Calculated properties

Within rev-vdW-DF2, CH3NCH2* on Al3Ta(110) (Al-terminated) with 8.6 O per nm² pre-adsorbed (1.4 nm² cell) (remark: the surface itself rearranges; the layer has a lower arrangement that the search missed; the search may have missed a lower arrangement of the layer) is found to have a shortest C–Al bond length between adsorbate and surface of 2.02 Å, a shortest N–Al bond length between adsorbate and surface of 1.96 Å, a longest C–H bond in the adsorbed species of 1.11 Å and a longest C–N bond in the adsorbed species of 1.50 Å.
Within r2SCAN on HSE06 geometries, the Al–Ca complex (Al(Ga)–Ca(Ga)) in β-gallia (charge +1, spin 1, on the Ga site with 6 O at a mean 2.00 Å and the Ga site with 6 O at a mean 2.00 Å, about C1 symmetry, nucleus: O with 2 Ga at 1.90 to 2.07 Å and 1 Ca at 2.31 Å, with the most spin) (remark: in a test radical the isotropic part was over 25% off the all-electron value) is found to have a ¹⁷O Fermi contact term of -46.0 MHz and a ¹⁷O dipolar hyperfine coupling T (A∥ = a_iso + 2T) of -54.2 MHz.